A thin (100)-oriented layer of Ir$_2$La$_5$Zn$_5$ (≈12-Å-thick layer, indices in the ordered crystal's lattice basis) was studied in DFT (PBEsol), where its density of states within about 0.2 eV of the Fermi level equals 0.865 states/eV per atom.

The (001) surface of Mg5YAg6 (space group P2/m) (21.3 Å film) was studied in r²SCAN+D3(BJ)+SOC, where its density of states within about 0.2 eV of the Fermi level equals 0.360 states/eV per atom.